formula; symmetry; case; theory; result
TiZrSe2S2; P-3m1, No. 164; 2:2 superlattice; DFT-LDA; "elastic modulus C33 54.30 GPa; elastic modulus C44 16.91 GPa; maximum zone-centre vibrational frequency of the computational cell 359.5 cm^-1; Poisson's ratio ν_H in the Hill approximation 0.210"
Zn2SeTe; P3m1, No. 156; -; DFT (PBEsol); "elastic modulus C33 111.4 GPa; elastic modulus C44 20.96 GPa; maximum zone-centre vibrational frequency of the computational cell 213.3 cm^-1; Poisson's ratio ν_H in the Hill approximation 0.304; polycrystalline P-wave velocity 4.022 km s⁻¹; transverse acoustic velocity v_T in polycrystalline form 2.134 km s⁻¹"
WMoSe2S2; P-6m2; 2 + 2 superlattice; GFN1-xTB (tight binding); "elastic modulus C33 78.61 GPa; elastic modulus C44 9.35 GPa; maximum zone-centre vibrational frequency of the computational cell 436.2 cm^-1; Poisson's ratio ν_H in the Hill approximation 0.267"